Calculated properties

reaction HCl* → Cl* + H* on Ni-terminated δ-Ni2Si(100) (axes b < a < c) precovered with 5.7 Cl per nm², 1.05 nm² cell / RPBE//rev-vdW-DF2 (remark: not checked against measurements; an adsorbed state may be short-lived) / ΔEr (each adsorbed species calculated separately): -0.32 eV
Si₂H₆* → SiH₃SiH₂* + H* on Mo(110) already carrying 7.1 × 10¹⁴ F adatoms/cm², 1.12 nm² cell / r2SCAN+rVV10//rev-vdW-DF2 (remark: not checked against measurements; the layer rearranges into a higher form than its reference, and a lower one may exist; an adsorbate has partly split; an adsorbed state may be short-lived; it may split as it lands) / ΔEr (each adsorbed species calculated separately): -0.01 eV